Computed values

formula & space group & functional & cell parameter a [angstrom] & c-axis length [angstrom] & mass per unit volume [g cm⁻³] & average nearest-neighbour interatomic distance [angstrom] & smallest first-neighbour distance of boron [angstrom] & distance from boron to the furthest atom in its first coordination sphere [angstrom] \\
\hline
InBNP & P3m1 & HSE06 & 3.348 & 5.664 & 5.151 & 1.816 & 1.534 & 1.534 \\